Simulation summary

When PtSi5C5Sn (P3m1) is calculated with DFT-PBE (remark: doubtful: it includes the strain energy of another functional's geometry), the formation energy from the elements is 0.06 eV per atom.
We ran RPBE on ReSeTe (P-3m1) (remark: doubtful: it includes the strain energy of another functional's geometry) and found that its formation energy from the elements is 0.17 eV per atom.
We ran DFT-PBE on tetragonal ordered CsSrCl1.5Br1.5 (P-4m2) and found that its formation energy from the elements is -2.20 eV per atom.
When eta-AuSn4 (Ccce) is calculated with DFT-r2SCAN, the formation energy from the elements is 0.02 eV per atom. When AuSn4 (η, Aea2) is measured, the formation enthalpy is -38.7 kJ/mol (273 K).
We ran AM05 on rhombohedral YSc2Al2N5 (R3m) (remark: doubtful: it includes the strain energy of another functional's geometry) and found that its formation energy from the elements is -1.73 eV per atom.
We ran DFT (LDA) on trigonal ordered In0.75Ga0.25Te (P3m1) (remark: doubtful: it includes the strain energy of another functional's geometry) and found that its formation energy from the elements is -0.30 eV per atom.
We ran DFT-r2SCAN on trigonal Sn6C5Ge (P31m) and found that its formation energy from the elements is 0.70 eV per atom.
We ran PET-OMat-S (machine-learned potential) on trigonal ordered Sn0.25Si1.25Ge0.5C (P3m1) and found that its formation energy from the elements is 0.32 eV per atom.
We ran DFT-PBEsol on hexagonal ordered Ni2Ge0.5Sn0.5 (P-6m2) and found that its formation energy from the elements is -0.23 eV per atom.
When hexagonal tin dioxide (SnO2) (P6422) is calculated with DFT-PBE, the formation energy from the elements is -1.28 eV per atom. Experimentally, SnO2 (cassiterite, P42/mnm) has a formation enthalpy of -581 kJ/mol (298 K).
We ran DFT-PBEsol on rhombohedral TiMoNi3Al3 (R3m) and found that its formation energy from the elements is -0.37 eV per atom.
When LaAgVO4 (P4/nmm) is calculated with PBE+U, the formation energy from the elements is -2.48 eV per atom.
We ran DFT-PBEsol on AgSn (Pm-3m) and found that its formation energy from the elements is 0.07 eV per atom.
We ran revPBE on tetragonal ordered Fe2As0.5P0.5 (P4mm) (remark: doubtful: it includes the strain energy of another functional's geometry) and found that its formation energy from the elements is -0.14 eV per atom.
When monoclinic Ga3P2As (Cm) (Cm site ordering) is calculated with DFT-r2SCAN (remark: doubtful: it includes the strain energy of another functional's geometry), the formation energy from the elements is -0.48 eV per atom.
When rhombohedral ScBiSe2Te (R3m) is calculated with PBE+D3(BJ), the formation energy from the elements is -0.87 eV per atom.
When trigonal ordered ZnS0.5Te0.5 (P3m1) is calculated with SCAN, the formation energy from the elements is -0.63 eV per atom.
When rhombohedral Sc4YN5 (R-3m) is calculated with SevenNet-l3i5+D3(BJ) (machine-learned potential), the formation energy from the elements is -2.04 eV per atom.
When trigonal Pb2CGe (P3m1) is calculated with DFT-r2SCAN (remark: doubtful: it includes the strain energy of another functional's geometry), the formation energy from the elements is 1.00 eV per atom.
We ran DFT-r2SCAN on orthorhombic ordered Sc0.75Al0.25N (Cmmm) (remark: doubtful: it includes the strain energy of another functional's geometry) and found that its formation energy from the elements is -1.93 eV per atom.
When orthorhombic Fe2CoPt (Cmcm) is calculated with DFT-PBEsol, the formation energy from the elements is -0.04 eV per atom.
We ran PET-OMat-S+D3(BJ) (machine-learned potential) on trigonal Bi3TeSe2 (P-3m1) and found that its formation energy from the elements is -0.26 eV per atom.
We ran SevenNet-l3i5 (machine-learned potential) on trigonal copper(I) phosphide (Cu3P) (P-3m1) and found that its formation energy from the elements is -0.01 eV per atom. When Cu3P (P63cm) is measured, the formation enthalpy is -36.2 kcal/mol (298 K).
We ran DFT (LDA) on rhombohedral Zn6GaBi (R-3m) (remark: doubtful: it includes the strain energy of another functional's geometry) and found that its formation energy from the elements is 0.18 eV per atom.
When trigonal cadmium germanium nitride (CdGeN2) (P3m1) is calculated with DFT-PBE, the formation energy from the elements is 0.36 eV per atom.
When tetragonal ZrSiC2 (P4/mmm) is calculated with DFT-PBEsol, the formation energy from the elements is 0.20 eV per atom.
When monoclinic ordered Sn0.25Ge1.75C (Cm) is calculated with MACE-MPA-0 (machine-learned potential), the formation energy from the elements is 0.51 eV per atom.
We ran DFT-PBEsol on tetragonal Cs2AuAsCl6 (P4/mmm) and found that its formation energy from the elements is -1.16 eV per atom.
When rhombohedral Rb2LiOs2O6 (R-3) is calculated with DFT-PBE, the formation energy from the elements is -1.22 eV per atom.
We ran WC on monoclinic silver plumbite (Ag2PbO2) (C2/c) (remark: doubtful: it relaxed to a cell whose proportions differ from the given one's by over 8%) and found that its formation energy from the elements is -0.55 eV per atom.
When FeTaSe4 (P-6m2) is calculated with DFT (LDA) (remark: doubtful: it includes the strain energy of another functional's geometry), the formation energy from the elements is -0.49 eV per atom.
We ran DFT-r2SCAN on tetragonal K3Ta2NbO9 (P4/mmm) and found that its formation energy from the elements is -2.87 eV per atom.